DFT results

Q: What does r2SCAN-D4//ωB97X-D3(BJ) give for the dipolar dissociation (DD) channel e⁻ + NbO₂(OH) → [OH]⁻ + [NbO₂]⁺ + e⁻ (gas phase) (remark: not checked against measurements)?
A: The thermochemical reaction threshold ΔE(0 K) is 11.12 eV.

Task: estimate the PBE0-D3(BJ)//ωB97X-D3(BJ) result for gas-phase negative ion formation via e⁻ + NbOBr → NbBr⁻ + O (remark: not checked against measurements; a ground state's spin is unsure).
Answer: thermochemical reaction threshold ΔE(0 K) 6.08 eV